LaCuNiGe₂ in P4/nmm, (100) surface plane, 4.2 Å film / DFT-LDA (remark: doubtful: it includes the strain energy of another functional's geometry) / surface energy per unit area: 1.37 J/m^2
Mo2PtPd6 in C2/m, (001) surface, 11.6 Å film / r2SCAN meta-GGA / surface energy per unit area: 2.44 J/m^2
Hf₄Ru₅Sn in P4/mmm, (101) surface plane, 9.5 Å film / HISS (remark: doubtful: it includes the strain energy of another functional's geometry) / surface energy per unit area: 3.06 J/m^2
Sc₂CoSiGe in C2/m, (001) surface plane, 8.3 Å film / r²SCAN+rVV10 / surface energy per unit area: 1.50 J/m^2
TlInF₃ in I4/mmm, (101) surface plane, 12.7 Å film / DFT-LDA (remark: doubtful: it includes the strain energy of another functional's geometry) / surface energy per unit area: 0.64 J/m^2
lithium carbodiimide in I4/mmm, (100) surface plane, 7.3 Å film / DFT (PBEsol) / surface energy per unit area: 0.39 J/m^2
purple plague (AuAl₂) in Fm3̄m, (311) surface plane, 5.4 Å film / r2SCAN meta-GGA / surface energy per unit area: 1.55 J/m^2
Cd₄ZnS₄Se in Imm2, (010) surface plane, 6.1 Å film / HSE06 hybrid DFT / surface energy per unit area: 0.42 J/m^2
AlB2-type YB2 in P6/mmm, (10-11) surface, 11.4 Å film / DFT-LDA (remark: doubtful: it includes the strain energy of another functional's geometry) / surface energy per unit area: 2.10 J/m^2
BaSrCuGe in R3m, (11-20) surface, 4.3 Å film / r²SCAN+rVV10 / surface energy per unit area: 0.67 J/m^2
CaGa2SiN4 in I-42m, (100) surface, 7.4 Å film / r2SCAN meta-GGA / surface energy per unit area: 2.44 J/m^2
Y₆CuSe₃S₂ in C2/m, (010) surface plane, 11.9 Å film / DFT (PBEsol) / surface energy per unit area: 1.12 J/m^2
CaY₅Se₆ in C2/m, (010) surface plane, 18.1 Å film / DFT (PBEsol) / surface energy per unit area: 1.04 J/m^2
CaBiO₃ in P2₁/c, (010) surface plane, 6.0 Å film / HISS (remark: doubtful: it includes the strain energy of another functional's geometry) / surface energy per unit area: 0.81 J/m^2
orthorhombic nickel diselenide, (100) surface plane, 9.7 Å film / MS-PBEl (remark: doubtful: it includes the strain energy of another functional's geometry) / surface energy per unit area: 0.63 J/m^2
La₄YSe₅ in I4/mmm, (110) surface plane, 11.9 Å film / vdW-DF2 (remark: doubtful: it includes the strain energy of another functional's geometry) / surface energy per unit area: 0.47 J/m^2
barium azide in P2₁/m, (010) surface plane, 4.3 Å film / HSE06 hybrid DFT / surface energy per unit area: 0.21 J/m^2
ScAuCuGa in F4̄3m, (110) surface plane, 6.7 Å film / DFT (PBEsol) / surface energy per unit area: 1.33 J/m^2
La6Sn3O2 in I4/mmm, (101) surface, 4.8 Å film / HSE06 hybrid DFT (remark: doubtful: it includes the strain energy of another functional's geometry) / surface energy per unit area: 0.75 J/m^2
AgInZrTe₃ in P2₁/m, (010) surface plane, 6.1 Å film / mBEEF (remark: doubtful: it includes the strain energy of another functional's geometry) / surface energy per unit area: 0.31 J/m^2
Y₂CuGa in P4/mmm, (110) surface plane, 7.3 Å film / r²SCAN+SOC / surface energy per unit area: 1.13 J/m^2
SrCaSi in F-43m, (110) surface, 12.9 Å film / DFT (PBEsol) / surface energy per unit area: 0.68 J/m^2
BeHg₃S₄ in I4̄2m, (100) surface plane, 5.6 Å film / PET-OMat-S (machine-learned potential) / surface energy per unit area: 0.47 J/m^2
V8N in P42/mnm, (100) surface, 17.2 Å film / HSE06 hybrid DFT (remark: doubtful: it includes the strain energy of another functional's geometry) / surface energy per unit area: 3.03 J/m^2